DFT results

CoNi<sub>4</sub>Ag<sub>3</sub> (P4mm, tetragonal), biaxially strained by +1.5% in the (100) plane | MACE-MPA-0 (machine-learned potential) | total energy per atom referenced to zero strain 2.806 meV per atom | mean in-plane stress (negative in compression) 2.102 GPa
In2Ga4AlSb7 (R3m), +1.5% biaxial strain in the (11-20) plane | PET-MAD-S 1.6 (machine-learned potential) | total energy per atom referenced to zero strain 4.047 meV per atom | mean in-plane stress (negative in compression) 1.386 GPa
B35 iron monogermanide, under uniaxial strain of -3% in the [0001] direction | MACE-MPA-0 (machine-learned potential) | total energy per atom referenced to zero strain 10.35 meV per atom | uniaxial stress (+ tensile, − compressive) -7.897 GPa
B1 cadmium monoxide, biaxially strained by +2% in the (110) plane, cell otherwise fixed | HSE06 hybrid DFT | total energy per atom referenced to zero strain 10.08 meV per atom | mean in-plane stress (negative in compression) 5.920 GPa